| compound | symmetry | case | method | computed band gap [eV] |
|---|---|---|---|---|
| Cd₂HgMgSe₄ | I4̄2m | +2.4% biaxial strain in the (001) plane, other dimensions held | HSE06 hybrid DFT | 1.4 |
| RuGa3 | P42/mnm | - | HSE06 hybrid DFT | 0.8 |